Computed values

HfO<sub>2</sub>/SiO<sub>2</sub> on strained Si<sub>0.75</sub>Ge<sub>0.25</sub>(001) with the in-plane lattice constant of Si, Si atom (bonded to 1 O at 1.62 Å, 1 F at 1.64 Å and 2 Si at 2.34 to 2.38 Å; bonded to the added F; 0.4 Å into the Si0.75Ge0.25 from the Si0.75Ge0.25/SiO2 interface at the channel's upper face) at an O vacancy with added 2 F (charge 0; 0.2 Å into the Si0.75Ge0.25 from the Si0.75Ge0.25/SiO2 interface at the channel's upper face) in a stack by HSE (remark: one small model of the interface; the alloy is an ordered stand-in) → ground-state IAO charge of Si 1.09 e